Simulation summary

Within Boltzmann equation in the hybrid HSE06, Mg2ZnS3 (Cc) (temperature: 300) is found to have an average κL at room temperature (HSE06, BTE) of 12.80 W/(m K), a lattice thermal conductivity along the least conductive direction at room temperature (BTE, HSE06) of 11.61 W/(m K), a HSE06 Boltzmann-transport lattice thermal conductivity anisotropy (highest/lowest direction) at room temperature of 1.20 and a mean relative phonon linewidth at room temperature (BTE, HSE06) of 0.86 %.